According to MACE-MPA-0 (machine-learned potential), PdAu2 [C2/m, monoclinic] (ε_[010] = -3.6%, uniaxial) has an energy relative to the unstrained cell of 4.178 meV/atom and a uniaxial stress, positive in tension of -1.990 GPa.
According to r2SCAN meta-GGA, CuCdGe2As4 [I-4, tetragonal] (-2.4% isotropic strain within the (001) plane) has a strain normal to the (001) plane of 3.030 %.